Computed values

## Si(111), with one H on each top Si atom, recoil ejection of SiH from the surface, kick along the outward normal to the group SiH as a whole, which has 3 Si-Si bonds to the surface and whose Si lies 1.50 Å below the highest atom, 1.15 nm² cell at 0 K
r²SCAN results
remark: this method missed its lab check on differences between elements' cohesive energies
unrelaxed binding energy of SiH (cost of removal as a neutral unit, all atoms fixed): 6.95 eV